Simulation summary

r2SCAN+rVV10 gives WNi2Ta4Cu13S20 (space group P-42m) a ΔHf of -0.65 eV atom⁻¹.

r²SCAN gives InIr3B2 (space group P-62m) a ΔHf of -0.27 eV atom⁻¹.

r²SCAN gives Ti2Pt3Ag (space group Pbcm) a ΔHf of -0.80 eV atom⁻¹.

r²SCAN gives AgCrGe2 (space group P1) a ΔHf of 0.14 eV atom⁻¹.

r²SCAN predicts that Al8Fe4Tm (space group I4/mmm) has a ΔHf of -0.38 eV atom⁻¹.

r²SCAN gives TiAl2MgO6 (space group Pna2_1) a ΔHf of -3.27 eV atom⁻¹.

r²SCAN gives BiSc2S (space group R-3m) a ΔHf of -1.39 eV atom⁻¹.

r²SCAN gives GaZn2Sc (space group P3) (nonmagnetic calculation) a ΔHf of -0.43 eV atom⁻¹.

r²SCAN gives Mo2SrO4 (space group P1) a ΔHf of -2.30 eV atom⁻¹.

r²SCAN predicts that GaB (space group P-1) has a ΔHf of 0.08 eV atom⁻¹.

r2SCAN+rVV10 predicts that LaMgGaTe4 (space group I-4) has a ΔHf of -1.04 eV atom⁻¹.

r²SCAN predicts that AlInSr2O5 (space group Ima2) has a ΔHf of -2.82 eV atom⁻¹.

r2SCAN+rVV10 predicts that W6Fe7 (space group R-3m) has a ΔHf of 0.12 eV atom⁻¹.

r2SCAN+U gives Cu2(BO3)(NO3) (space group C2) a ΔHf of -1.07 eV atom⁻¹.

r2SCAN+rVV10 gives Th5CdSe4 (space group I4/m) a ΔHf of -1.37 eV atom⁻¹.

r²SCAN predicts that Ru2CaSe5 (space group Pmmn) has a ΔHf of -0.66 eV atom⁻¹.

r²SCAN gives ZnLi2S2 (space group P3m1) (nonmagnetic calculation) a ΔHf of -1.26 eV atom⁻¹.

r²SCAN gives AlMn3Ti2 (space group P6_3/mmc) (nonmagnetic calculation) a ΔHf of -0.12 eV atom⁻¹.

HSE predicts that Ba3Mn3O7 (space group Cc) has a ΔHf of -2.30 eV atom⁻¹.

r²SCAN predicts that InMgO2 (space group Cmmm) has a ΔHf of -2.17 eV atom⁻¹.

vdW-DF-cx gives Mo3NiTe3 (space group C2/m) a ΔHf of -0.07 eV atom⁻¹.

r²SCAN predicts that UFe6O12 (space group R-3) has a ΔHf of -1.92 eV atom⁻¹.

r²SCAN predicts that MnTi2Sc (space group P4/nmm) has a ΔHf of 0.01 eV atom⁻¹.

Measurements on Al3Co (phase not stated) find a formation enthalpy of -36.4 kcal/mol (298 K). r²SCAN predicts that Al3Co (space group C2/m) has a ΔHf of -0.36 eV atom⁻¹.